[ωB97X-D3(BJ)] gaseous TiFCl3⁺, doublet, cation of: trichlorofluorotitanium: widest Cl–Ti–F angle = 117 °